Calculated properties

[HSE06@PBE] Zr3HfO8 in No. 38, (001) in-plane biaxial strain of +1.5%: theoretical direct band gap = 5.960 eV
[GGA-PBEsol] KLiTa2O6 in No. 146, (0001) in-plane biaxial strain of +1.5%: theoretical energy band gap = 2.54 eV
[GGA-PBEsol] AuNi3 in No. 166: total magnetic moment per atom = 0.45 Bohr magnetons per atom; vs lab value: Ni0.75Au0.25 (alloy, Fm-3m): saturation moment per atom = 0.32 μB (quenched solid solution, from saturation magnetisation extrapolated to 0 K)
[GGA-PBEsol] 6H-SiC, starting from the P63mc structure: C33 = 544.8 GPa, C44 = 158.2 GPa, relative energy vs. the wurtzite polymorph = -3.41 meV per atom, Poisson's ratio (Voigt–Reuss–Hill average) = 0.175, calculated Vickers hardness (empirical relation) = 27.90 GPa, vL (polycrystal) = 12.11 km s⁻¹; vs lab value: C33 = 560 GPa (6H), C44 = 169 GPa (6H, single crystal), Poisson's ratio = 0.17 (6H), Knoop hardness = 2480 kgf/mm² (6H), longitudinal speed of sound = 13260 m/s (6H, 300 K)